Simulation summary

Task: estimate the r²SCAN+rVV10 result for tetragonal Nd₉Th in P4/m, no. 83 (remark: 4f moments left out).
Answer: total magnetic moment per atom 0.00 μB per atom

Q: What does Boltzmann equation in the hybrid HSE06, with Pt's mass set to 48 give for CaPt2SnO6 in P2/m (temperature: 300, mass of: Pt, mass: 48.0)?
A: The κC/(κP + κC) at room temperature (phonon BTE, HSE06, mass substitution on one element) is 0.88 %, the HSE06-BTE ratio of four-phonon to total scattering for heat-conducting modes at room temperature, with the mass of one atomic species altered is 4.5 %, the phonon mean free path at 50% cumulative lattice thermal conductivity at room temperature (BTE, HSE06, one element's mass changed) is 191.3 nm, the a-axis phonon thermal conductivity κph at room temperature from HSE06 Boltzmann transport with one element's mass artificially changed is 23.93 W/m-K, the BTE-calculated LTC along the b axis at room temperature using the HSE06 hybrid functional with one element assigned a different mass is 34.55 W/m-K and the κph parallel to c at room temperature from the Peierls–Boltzmann equation at the HSE06 level, with one element assigned a different mass is 25.18 W/m-K.

Task: estimate the Boltzmann equation in r²SCAN result for rhombohedral ScAlF₆ in R3̄, no. 148 (temperature: 300).
Answer: average κL (r2SCAN, 300 K) 5.7 W/m-K, lowest principal lattice thermal conductivity at room temperature from the phonon Boltzmann equation with r2SCAN force constants 5.13 W/m-K, ratio of largest to smallest principal lattice thermal conductivity at room temperature from the phonon Boltzmann equation at the r²SCAN level 1.34, average phonon broadening relative to mode frequency at room temperature from the BTE with the r2SCAN functional 2.16 % and relative coherence contribution to the lattice thermal conductivity at room temperature (BTE, r2SCAN) 7.35 %

Q: What does r2SCAN give for hexagonal Re₃Ru₄Pt in P6̄m2, no. 187?
A: The TD-DFT reflectivity R at λ = 58.4 nm is 36.6 %, the TD-DFT reflectivity R at λ = 30.4 nm is 0.85 %, the inverse absorption coefficient α⁻¹ at 58.4 nm from time-dependent density functional theory is 3.8 nm and the inverse absorption coefficient α⁻¹ at 30.4 nm from time-dependent density functional theory is 20.6 nm.

Q: What does r2SCAN give for rhombohedral LaIr₄Ge₃P₉ in R3, no. 146?
A: The total magnetic moment per atom is 0.00 μB per atom.

Task: estimate the r2SCAN result for trigonal Al₂Ti₆N₉H₂ in P3̄m1, no. 164.
Answer: total magnetic moment per atom 0.00 μB per atom

Task: estimate the HSE06 result for K4GeTe4 in P-43n.
Answer: theoretical energy band gap 2.48 eV

Q: What does a learned potential, on a structure that the potential relaxed and DFT didn't give for orthorhombic HoBeB₄ in Cmmm, no. 65?
A: The MLIP-relaxed volume (no DFT relaxation) is 9.26 A^3/atom, the formation energy from a machine-learning potential on its own relaxed structure without DFT relaxation is -0.482 eV atom⁻¹ and the MLP-predicted formation energy with respect to competing phases for a structure relaxed by the MLP only, without DFT is 31 meV per atom.